Calculated properties

formula & symmetry & theory & result \\
\hline
Sr$_4$Pd$_2$Ag$_5$ & P2/m, No. 10 & r2SCAN & Sr 4d projected DOS at the Fermi level (states/eV per Sr atom) 0.45; Pd 4d projected DOS at the Fermi level (states/eV per Pd atom) 0.16; Ag 4d projected DOS at the Fermi level (states/eV per Ag atom) 0.031 \\
VB & Pnma, No. 62 & r2SCAN & V 3d projected DOS at the Fermi level (states/eV per V atom) 0.43; B 2p projected DOS at the Fermi level (states/eV per B atom) 0.035 \\
Ca2AgAu3Ge4 & P-4m2 & r2SCAN & Ca 3d projected DOS at the Fermi level (states/eV per Ca atom) 0.23; Ag 4d projected DOS at the Fermi level (states/eV per Ag atom) 0.095; Au 5d projected DOS at the Fermi level (states/eV per Au atom) 0.11; Ge 4s projected DOS at the Fermi level (states/eV per Ge atom) 0.057; Ge 4p projected DOS at the Fermi level (states/eV per Ge atom) 0.46 \\
Tl$_3$PaPu$_2$Te$_6$ & C2/m, No. 12 & r2SCAN+rVV10 & Tl 6s projected DOS at the Fermi level (states/eV per Tl atom) 0.002; Tl 6p projected DOS at the Fermi level (states/eV per Tl atom) 0.015; Pa 6d projected DOS at the Fermi level (states/eV per Pa atom) 0.051; Pa 5f projected DOS at the Fermi level (states/eV per Pa atom) 0.41; Pu 6d projected DOS at the Fermi level (states/eV per Pu atom) 0.059; Pu 5f projected DOS at the Fermi level (states/eV per Pu atom) 4.18 \\